Calculations on Ni at the Zr position (Ni_{Zr}) in m-ZrO2 (charge +2, spin 1, about C1 symmetry, nucleus: O with 3 Zr at 2.15 to 2.23 Å, 2.57 Å from the atom with the most spin) with DFT-HSE06 (remark: a lower, rearranged state exists) yield a p-orbital spin population in the atom's PAW sphere of 0.652 electrons.

Calculations on V_O near the interfaces of SiO2 on the two polar faces of 4H-SiC (3.1 Å inside the amorphous SiO2 layer from interface 1, which it forms with the Si face ((0001)) of 4H-SiC) with TASK (remark: one site in one model; the same calculation in HSE06 missed its lab check) yield an ε(+2/0) − E_VBM, 4H-SiC of 0.07 eV.

With LAK on r2SCAN geometries, we obtain for an O atom (bonded to 1 Ga and 3 Zn; 3.42 Å from the defect) at an O vacancy (charge +2; the missing O was bonded to 1 Ga and 2 Zn; nearest metals Zn at 2.3 Å, Zn at 2.4 Å, Ga at 2.5 Å, Zn at 2.9 Å and Ga at 3.0 Å) in amorphous In-Ga-Zn-O (In:Ga:Zn = 1:3:6) (remark: such values missed their lab check; a learned potential made the glass; the sign means little, as η is near 1) a ¹⁷O NMR quadrupolar coupling parameter C_Q of -2.85 MHz.

With rev-vdW-DF2//r2SCAN+rVV10, we obtain for the reaction RuCp2 → C10H9Ru* + H* (dissociative adsorption) on clean (111) surface of Ir (surface supercell of 1.02 nm²) (remark: not checked against measurements) a pre-reaction adsorption energy, negative when bound of -0.70 eV, a product energy referenced to the separated reactants of -1.17 eV and an energy change from the separated reactants to the product, at the best site located of -1.19 eV.

With DFT-r2SCAN, we obtain for a Ga atom (bonded to 4 O at 1.81 to 1.90 Å) in amorphous Ga-Zn mixed oxide with a molar Ga-to-Zn ratio of 1:2 (pristine structure from quench run 7) (remark: such values missed their lab check; a learned potential made the glass) a ⁷¹Ga C_Q of -17.5 MHz and an asymmetry ηQ of the quadrupole coupling tensor of 0.73.

Calculations on a near-interface Si dangling bond with three Si back-bonds at HfO2/Si(001) (0.6 Å into the Si from interface 1, the upper (001) face of Si against HfO2, total charge 0, reaction: Si-H + H2O → Si-OH + H2) with HSE06 + transition-state theory with a kT/h prefactor (remark: one path at one site in one model; an end point may not be fully relaxed; not checked against measurements) yield a common logarithm of the forward rate coefficient in s⁻¹, with zero-point correction, at 125 °C of -9.5, a common logarithm of the forward rate coefficient in s⁻¹, with zero-point correction, at 400 °C of -0.1, a log10 kr (s⁻¹, ZPE-corrected, T = 125 °C) of -8.1 and a log10 kr (s⁻¹, ZPE-corrected, T = 400 °C) of 0.7.

Calculations on Be on Ga's site next to interstitial H in CuAu-I ordered InGaAs2 (P-4m2) (In and Ga in alternate (001) planes (the real alloy is mostly random), charge 0, Cs symmetry, local vibrational mode: the 2nd highest of 6) with RPBE at r2SCAN's lattice (remark: the cell may be too small) yield a harmonic wavenumber for a supercell of 64 lattice sites with single-k-point sampling of 552 cm⁻¹.

With RPBE//rev-vdW-DF2, we obtain for Ni(CH2CHCH2)2(a) → Ni(CH2CHCH2)(CH2CHCH)(a) + H(a) on Si-terminated NiSi2(111) predosed to a coverage of 5.2 I atoms/nm² (A = 1.15 nm²) a transition-state energy relative to the gas-phase reactant of 1.55 eV and a transition-state energy relative to that on the clean surface, both referenced to the gas phase of 1.66 eV.

With harmonic transition-state theory on optB88-vdW//rev-vdW-DF2, we obtain for the decomposition of adsorbed Al(N(CH3)2)2Cl to adsorbed Al(N(CH3)2)2 and adsorbed Cl on RuAl(110) terminated by both Al and Ru (remark: the same calculation in rev-vdW-DF2 missed its lab check on barriers) a log10(k1/s⁻¹), forward step, T = 200 °C of 8.5, a log10(k1/s⁻¹), forward step, T = 300 °C of 9.4, a log10(k1/s⁻¹), forward step, T = 400 °C of 9.9, a log10 kb (s⁻¹ per site, unit coverages) at 300 °C of 13.1 and a log10 of the fraction of gas-phase collisions with the surface that lead to reaction at 300 °C of 0.0.

Calculations on Re at the Dy position (Re_{Dy}) in cubic Dy2O3 (substitutional site 8a, coordination number 6 with O ligands, mean bond length at the site 2.28 Å) with DFT-HSE06 yield a zero-phonon line for electron capture in charge state +2 of 3.11 eV, a lattice relaxation energy for electron capture by the +2 charge state of 0.98 eV, a mean phonon energy of the q → q − 1 electron-capture transition with q = +2 of 78 meV, a lower-bound estimate of the Huang–Rhys parameter S for electron trapping in charge state +2 of 12.7, a classical activation energy for non-radiative electron capture by a centre of charge +2 of 1.15 eV and a PL band maximum ħω_max for radiative capture of a CBM electron in charge state +2 of 2.12 eV.

Calculations on the reaction La* + 3 F* + CF3COOH(g) → La vacancy + LaF2(CF3COO)(g) + HF(g) at a top La atom (originally bonded to 9 F) on LaF3(0001) (cell area 1.33 nm²) with r2SCAN+rVV10 (remark: this method missed its lab check on which materials etch) yield a ΔE_overall per atom removed of 6.04 eV.

With DFT-PBEsol, we obtain for an interstitial S atom (S_{i}) in α-quartz GeO2 (lowest-energy state along the hop path) (remark: a rival form or path lies close; not checked against measurements) a relaxation volume ΔV_rel of the +2 charge state, Fermi energy at the valence band edge of 17.7 Å^3 and a relaxation volume ΔV_rel of the +2 charge state, Fermi energy at the conduction band edge of 27.7 Å^3.

Calculations on Cd at the Hf position (Cd_{Hf}) in monoclinic HfO2 (charge state 0) with DFT-r2SCAN (remark: such values missed their lab check, which had only other elements) yield an initial-state Hf 4f BE shift vs. pristine bulk (one atom at 3.4 Å from the defect center, lower-valued of 2 distinct environments there) of -0.24 eV, a Hf 4f BE(defective) − BE(pristine), initial state only, single atom, higher-valued of 2 kinds of site at 3.4 Å from the defect centre of -0.13 eV, an initial-state ΔBE(Hf 4f) w.r.t. perfect crystal (one atom at r = 3.5 Å from defect center, 3rd highest value of 3 site types at this r) of -0.21 eV, a Hf 4f binding-energy shift from the defect-free crystal in the initial-state approximation (average of 2 atoms 3.5 Å from the defect center, 2nd highest shift of 3 distinct groups at that distance) of 0.01 eV, a Hf 4f binding energy shift from the defect-free crystal in the initial-state approximation, for one atom 3.5 Å from the defect centre (highest value of 3 site types at this distance) of 0.13 eV and a Hf 4f EB(defective) − EB(pristine) in the initial-state picture for an atom 3.9 Å from the defect centre of -0.27 eV.

With DFT-r2SCAN, we obtain for an O atom (neighbours Ga at 1.87 Å (which has 4 O), In at 2.18 Å (5 O), In at 2.26 Å (3 O), In at 2.34 Å (6 O); 2.45 Å from the defect) at an O vacancy (charge 0; the missing O was bonded to 2 In and 1 Ga; nearest metals In at 1.4 Å, Ga at 1.8 Å, In at 2.9 Å, In at 3.3 Å and Zn at 3.5 Å) in amorphous In-Ga-Zn-O (In:Ga:Zn = 3:1:1) (remark: not checked against measurements; a learned potential made the glass; includes a lasting rearrangement of the glass; with the core hole its sign may differ) a ΔEB(O 1s, initial state) with respect to the pristine-film O average of 0.75 eV and a change in the atom's initial-state O 1s binding energy on introducing the defect of 0.90 eV.

With r2SCAN-D4//ωB97X-D3(BJ), we obtain for the product complex for the gas-phase protonolysis reaction PtF6 + PH3 → Pt(PH2)F5 + HF (S = 1) (remark: not checked against measurements; strong spin-orbit coupling is left out) a H_rel (298 K, separated reactants as zero) of -223.0 kJ mol⁻¹.

With ωB97X-D3(BJ), we obtain for the Nb(CH3)3F2 + Al(CH3)3 → Nb(CH3)4F + Al(CH3)2F ligand-exchange transition state in the gas phase (2-step reaction in the singlet state, step 2) a magnitude of the imaginary vibrational frequency of 46 cm⁻¹ and an overall charge on the first reactant's atoms by Hirshfeld (stockholder) partitioning of -0.09 e.